First-principles data

At the MGGAC level, Ga2Se5 [C2/m] shows a CBM effective mass of 0.33 m_0.
At the HSE06 level, V5InBC [Imm2] shows a DOS within ~0.4 eV of EF of 0.353 states/eV per atom and a mixing enthalpy with respect to Immm V5InC2 and Immm V5InB2 of -8.575 meV atom⁻¹.
At the SOGGA11 level, SrYAuSe2S [Pm] shows a cell volume per atom of 26 A^3/atom.
At the HISS level, Li incorporated on the Hg sublattice in CsNaHgS2 [Cmme] (substitution level 1/6) (remark: doubtful: the run may have ended in a false, metastable or unconverged electronic or spin state) shows a calculated largest energy gap near the Fermi level of 3.052 eV and a calculated E_gap (HOMO-LUMO) of 0.000 eV.
At the r2SCAN level, the (10-10) Sc2SiSe surface [R-3m] (slab thickness = 10.9 Å) shows a work function Φ of 3.7 eV.
According to HISS, the (100) Y4Ru3Ni surface [I4/mmm] (slab thickness = 7.1 Å) has a calculated E_gap of 0.0 eV.
At the vdW-DF2 level, the (100) Ta4FeCo surface [I422] (slab thickness = 9.0 Å) shows a work function Φ of 4.0 eV.
According to rMS-RPBEl, the (100) W2IrRh surface [I4/mmm] (slab thickness = 3.9 Å) has a calculated E_gap of 0.0 eV.
At the HSE06 level, the (001) surface of Na2ThAg2Se4 [C2/m] (6.9 Å film) shows an average nearest-neighbor distance of 2.767 Å, a slab thickness between the outermost nuclei of 4.866 Å and a separation of the closest pair of atoms of 2.629 Å.
At the r2SCAN level, As incorporated on the Cu sublattice in chalcopyrite CuBS2 (substitution level 1/10) shows an a-axis length of 5.081 Å, a c-axis lattice parameter of 8.934 Å and a change in cell volume per atom of 2.542 %.
At the rev-vdW-DF2 level, a nanosheet of CoPtSe4 [C2/m] (2 layers thick) shows a work function Φ of 5.6 eV.
According to PBEsol, Zn incorporated on the Ge sublattice in Sc4Ir7Ge6 [Im-3m] (substitution level 1/12) has a DOS within ~0.4 eV of EF of 0.438 states/eV per atom.